First-principles data

- (101) surface of α-cristobalite SiO2 with a single-silanol density of 4.9 nm⁻², Hf atom (in Cl3GeH2HfO3; bonded to O and 3 Cl, and to O of the surface) of the adsorbed product of the step Ge-O-H* + HfCl4 → Ge-O-HfCl3* + HCl (earlier: GeCl4 binds at O-H and loses Cl as HCl, then H2O replaces the grafted group's Cl with OH, releasing HCl (three times)), coverage 0.61 × 10¹⁴ cm⁻²: r²SCAN+rVV10 (remark: the product may have lower forms) Hf–O bond length 1.92 Å, Hf-Cl bond length (min) 2.31 Å, longest Hf–Cl bond length 2.42 Å, interatomic distance of the Hf-O bond (adsorbate to substrate) 2.25 Å, vertical offset Δz from the highest non-H atom of the pre-adsorption surface 1.9 Å
- amorphous In-Ga-Zn oxide (In:Ga:Zn = 1:3:6), Zn atom (bonded to 4 O; 3.28 Å from the defect) at an O vacancy holding one H (charge -1; as H on metal; the missing O was bonded to 2 Ga and 2 Zn; nearest metals Ga at 1.3 Å, Zn at 1.8 Å, Zn at 2.0 Å, Zn at 3.1 Å and Ga at 3.6 Å): DFT (r2SCAN) (remark: not checked against measurements; a learned potential made the glass; metals trap two of the electrons, and in HSE06 such forms are almost never as stable as charge +1; includes a lasting rearrangement of the glass; without the cell's charged background, about 0.2 eV higher per unit of positive charge; with the core hole its sign may differ) Zn 1s XPS binding energy shift (initial-state approximation) referenced to the mean of all Zn sites in the defect-free film -0.61 eV, Zn 1s binding energy shift without final-state effects, relative to the same atom in the absence of the defect 0.24 eV
- amorphous ZrO2, reaction Zr-O + HCl → Zr-Cl + H-O of one molecule with one Zr-O bond, at one 2.02 Å bond picked as typical, with the attacked Zr bonded to 7 O, and the leaving O to 3 Zr at angles of 107° and 145° to the bond: r²SCAN on r²SCAN+rVV10 geometries (remark: the same calculation in r2SCAN+rVV10 missed its lab check on reaction energies; a learned potential made the glass; other bonds change too; the search is unsure in glasses with a metal; the molecule falls apart with no barrier; the attacked bond doesn't fully break) net reaction energy E_rxn (reference: molecule in vacuum and empty glass matrix, negative values favorable) 1.36 eV
- amorphous InGaZnO4 (a-InGaZnO4), Zn atom (bonded to 4 O at 1.90 to 2.01 Å), melt-quench model no. 8, without defects: r²SCAN with semicore states (remark: such values missed their lab check; a learned potential made the glass) ⁶⁷Zn quadrupolar coupling constant C_Q -13.8 MHz
- pristine (101) face of TiO2 in the anatase structure, ordered monolayer of the carboxylic acid C12H24O2 (R-COOH → RCOO* + H*, R = undecyl, H* on a surface anion), 2-molecule cell, 3.45 molecules/nm²: r²SCAN+rVV10 on rev-vdW-DF2 geometries (remark: not checked against measurements) energy change per molecule on reaction of the gas with the uncoated surface (negative if energy is released) -2.25 eV
- beta-Si3N4, As dopant on a N site, charge -1, spin 1/2, on the N site with 3 Si at a mean 1.74 Å, about C1 symmetry, nucleus: Si with 3 N at 1.75 to 1.77 Å, 1 As at 2.25 Å and 1 Si at 2.44 Å, with the most spin: hybrid DFT (HSE06) (remark: this charge is never the stable one) N↑ − N↓ in the atom's Voronoi cell 0.331 electrons, s-orbital spin population in the atom's PAW sphere 0.033 electrons, integrated p spin density inside the atomic PAW sphere 0.089 electrons, atomic d spin population ρd (PAW sphere) 0.044 electrons
- Ti(OMe)4 adsorbed on fluorinated α-Al2O3(0001), with 15.3 bridging F per nm², intact molecule, surface coverage 0.73 nm^-2: r²SCAN+rVV10 shortest non-bonded adsorbate Ti to surface F distance 3.23 Å, largest Δd(Ti-O) on adsorption 0.021 Å
- gaseous SbO2Cl, name: chlorodioxoantimony: ωB97M-V without VV10//ωB97X-D3(BJ) magnitude of the dipole moment 1.49 D
- Al3 cluster on Co(0001), lowest-lying isomer found, unreacted with the support: r²SCAN+rVV10 (remark: this method missed its lab check) energy released per atom when isolated adatoms aggregate into the cluster (positive if exothermic) 0.18 eV, single-atom removal energy, referenced to an isolated adatom on the surface 0.52 eV, formation energy per atom relative to the bulk metal -0.36 eV, per-atom atomization energy of the supported cluster, to free atoms and the bare surface 4.10 eV
- Cl on O's site in amorphous In-Ga-Zn oxide (In:Ga:Zn = 10:1:1), charge -1, as a chloride ion, with two electrons trapped near it, with Cl bonded to In at 2.51 Å, In at 3.00 Å: DFT (r2SCAN) (remark: a learned potential made the glass; the ion has left its site, so it's more like an interstitial near a neutral vacancy) largest harmonic vibrational wavenumber with only the defect atoms free to move 263 1/cm, Bader charge of that Cl -0.68 e
- cubic C in Fd-3m, no. 227, substitutional Ir atom, charge state +1, free-carrier scattering neglected, defect concentration 1 × 10²⁰ cm⁻³: HSE06 (partly with r²SCAN force constants) + T-matrix and Boltzmann transport (remark: the same calculation in r2SCAN missed its lab check on dopants that give free carriers; from a small supercell, whose images affect the defect strongly) lattice thermal conductivity at 300 K with a boundary scattering length of 20 nm 65.1 W/mK, lattice thermal conductivity at 300 K with a boundary scattering length of 100 nm 183 W/mK, lattice thermal conductivity at 300 K with a boundary scattering length of 1000 nm 355 W/mK
- 3C-SiC in F-43m, interstitial Na, in the lowest form on its migration path: hybrid DFT (HSE06) (remark: not checked against measurements) relaxation volume ΔV_rel of the +1 charge state, Fermi energy at the valence band edge 14.1 Å3, relaxation volume ΔV_rel of the +1 charge state, Fermi energy at the conduction band edge 13.7 Å3
- O-site vacancy in amorphous quaternary In–Ga–Zn–O, In:Ga:Zn = 1:2:1, 171-atom cell, configuration 5: HSE06 (relaxed in HSE06) (remark: a learned potential made the glass; not checked against measurements; corrected for the glass's own relaxation) activation energy for long-range migration out of the deepest trap site, charge +2 1.61 eV
- reaction Ru(PhEt)(chd)* → Ru(cyclo[C(CHCH3)CHCHCHCHCH])(chd)* + H* on Ru(0001) precovered with 10.1 H per nm², 1.59 nm² cell, PhEt: ethylbenzene, chd: 1,3-cyclohexadiene: harmonic transition-state theory on r²SCAN+rVV10//rev-vdW-DF2 (remark: the same calculation in rev-vdW-DF2 missed its lab check on clean surfaces' barriers; the search may have missed a lower arrangement of the layer; may be too fast, as any rise to the separated fragments isn't counted) base-10 logarithm of the forward reaction rate constant in s⁻¹ at 200 °C 10.7, base-10 logarithm of the forward reaction rate constant in s⁻¹ at 300 °C 11.1, base-10 logarithm of the forward reaction rate constant in s⁻¹ at 400 °C 11.4
- gas-phase protolysis Ir(MeCp)(cod) + HCl → Ir(cod)Cl + MeCpH, MeCpH: 1-methylcyclopentadiene, cod: 1,5-cyclooctadiene: ωB97M-V//ωB97X-D3(BJ) (remark: this method missed its lab check on transition metals' reaction enthalpies) 298 K reaction enthalpy 112.7 kJ/mol, Gibbs free energy change for the reaction at 100 °C and 1 bar 91.1 kJ/mol, Gibbs free energy change for the reaction at 200 °C and 1 bar 85.3 kJ/mol, Gibbs free energy change for the reaction at 300 °C and 1 bar 79.8 kJ/mol, Gibbs free energy change for the reaction at 400 °C and 1 bar 74.4 kJ/mol
- gaseous CH3OCH2CH(CH3)OCO: ωB97M-V//ωB97X-D3(BJ) (remark: not checked against measurements) adiabatic IP (cation fragments into a weakly bound complex) 5.85 eV
- ordered inverse spinel Zn2SnO4 in P4_122, no. 91, Pb dopant on a Zn site, 4c Wyckoff site, 4 O neighbors, mean distance 1.99 Å: hybrid DFT (HSE06) (remark: a further charge may be stable) most positive stable charge state 2 e, lower limit of the stable charge states 0.00 e
- NiAl(110) surface carrying 1.1 adsorbed bromine atoms per nm², with no adsorbates beforehand, in-plane supercell area: 0.92 nm2: r²SCAN+rVV10 initial mean Bader charge of surface Ni later bonded to 1 added Br -1.81 e, average Bader charge on surface Ni atoms with 1 added Br, after surface modification -1.46 e, mean d(Ni–Al) of intact back bonds, pre-modification, surface Ni receiving 1 added Br 2.448 Å, average length of the unbroken Ni–Al back bonds after surface modification, for surface Ni atoms with 1 added Br attached 2.486 Å
- a-HfO2 (6.7 OH/nm²), full inhibitor layer of trimethylamine (bound by NMe3 → NMe3*), 1.19 nm² slab cell, inhibitor loading 1.7 molecules/nm²: transition-state theory on rev-vdW-DF2//r²SCAN+rVV10 (remark: r2SCAN+rVV10 missed its lab check on layers' densities and losses; one more molecule would fit; one patch of a glass that a learned potential made; this layer may not form) decadic logarithm of the molecular desorption rate constant in s⁻¹ at 150 °C 12.3
- non-crystalline In–Ga–Zn oxide with [In]:[Ga]:[Zn] = 2:1:2, O atom (bonded to 1 In and 3 Zn; 3.98 Å from the defect) at interstitial H (charge +1; as a hydroxyl; nearest metals Zn at 2.5 Å, Zn at 2.6 Å, In at 2.8 Å, Zn at 2.9 Å and Zn at 3.0 Å): HSE06 on r²SCAN geometries (remark: such values missed their lab check; a learned potential made the glass) NQCC C_Q for ¹⁷O -2.98 MHz
- reaction SiF2(OH)(CH3) + H2O → CH4 + SiF2(OH)2 in aqueous solution, pure water as a continuum only, non-dissociated solutes at 1 mol/L: ωB97M-V/C-PCM//B3LYP-D4 (remark: checked against only a few measurements) Gibbs free energy of reaction at 25 °C -96.9 kJ/mol
- bare rutile SnO2(110), ordered monolayer of the thiol C18H38S (R-SH → RS* + H*, R = octadecyl, H* on a surface anion), 1-molecule cell, 2.33 molecules/nm²: optB88-vdW on rev-vdW-DF2 geometries (remark: not checked against measurements; sensitive to the slab's thickness) energy change per molecule on reaction of the gas with the uncoated surface (negative if energy is released) -4.05 eV
- cubic Rh in Fm-3m, no. 225, random distribution of P on the Rh sublattice, c = 12.0/100 per lattice site: LDA on PBEsol geometries (remark: many defects may have changed form on relaxing) density of states at the Fermi level 1.2 states/(eV atom)
- gaseous ZrClI, name: chloroiodozirconium: PBE0-D3(BJ)//ωB97X-D3(BJ) (remark: not checked against measurements; a ground state's spin is unsure) EA_ad 1.35 eV
- the aqueous equilibrium [RuF5(H2O)]²⁻ + F⁻ ⇌ [RuF6]³⁻ + H2O: ωB97M-V/SMD//B3LYP-D4 with no outer waters (remark: this method missed its lab check; the method's mean absolute error on like measurements is 8.1 log units) log K for binding at 25 °C 5.0, ΔrG° at 25 °C -28.3 kJ/mol
- gas-phase ion-pair formation e⁻ + Hf(NMe2)3(OMe) → Hf(NMe2)3⁺ + OCH3⁻ + e⁻: B2GP-PLYP-D3(BJ)//ωB97X-D3(BJ) (remark: not checked against measurements) thermochemical reaction threshold ΔE(0 K) 9.03 eV
- organosilicate glass (SiCOH) with CH3/Si = 1/3 (Si30C10O55H30 model), reaction Si-O + HCl → Si-Cl + H-O of one molecule with one Si-O bond, representative scissile bond of 1.63 Å, attacked Si center bearing 3 O and 1 C, departing O 2-fold coordinated by Si with a bond angle of 144°: rev-vdW-DF2 on r²SCAN+rVV10 geometries (remark: not checked against measurements; the glass is a bond-switching model) ΔE(free molecule + empty glass → pre-reaction complex) 0.30 eV
- Si(100) 2×1 with both atoms of every dimer bearing one Cl, etch step (*Ge)2(*SiCl)SiCl → the surface without it + SiCl2(g) (SiCl2 leaving, with its neighbour's Cl; Ge in place of two of the site's Si neighbours), in-plane supercell area: 1.18 nm2: rev-vdW-DF2//r²SCAN+rVV10 (remark: r2SCAN+rVV10 missed its lab check on barriers; for the first to leave a perfect terrace; the saddle may be that of another motion) Ea 3.99 eV, reverse reaction barrier with an intermediate as the initial state 1.09 eV, max_(i<j) (Ej − Ei) along the reaction path, including desorption 4.40 eV
- gaseous GaF2⁻, singlet, anion of: gallium difluoride: ωB97X-D3(BJ) Hirshfeld atomic charge of Ga -0.09 e, Hirshfeld charge per F atom -0.46 e
- non-crystalline In–Ga–Zn oxide with [In]:[Ga]:[Zn] = 4:2:3, O atom (bonded to 2 In and 2 Zn; 3.59 Å from the defect) at an O vacancy (charge +2; the missing O was bonded to 1 Ga and 2 Zn; nearest metals Zn at 2.0 Å, Ga at 2.1 Å, Zn at 2.3 Å, In at 3.5 Å and Ga at 3.6 Å): HSE06 on r²SCAN geometries (remark: such values missed their lab check; a learned potential made the glass) NQCC C_Q for ¹⁷O 3.16 MHz
- β-ZrF4(100) + 1 ZrF4 unit, reaction Zr(hfac)4* → Zr(hfac)4(g) at the added Zr atom (originally bonded to 6 F), in-plane supercell area: 1.54 nm2: rev-vdW-DF2//r²SCAN+rVV10 (remark: not checked against measurements; a state may be metastable; crowded by its periodic images) energy change on desorption of the etch product 1.12 eV
- acid–base equilibrium [TiO(C2H5NO2)(H2O)4]²⁺ ⇌ H⁺ + [Ti(C2H5NO2)(OH)3(H2O)2]⁺ in aqueous medium, ligand, in any protonation state: glycinate: PBE0-D3(BJ)/SMD//B3LYP-D4 with no outer waters and a literature proton hydration energy (remark: the same calculation in ωB97M-V/SMD missed its lab check; the method's mean absolute error on like measurements is 4.1 log units) pK_a at 25 °C -2.8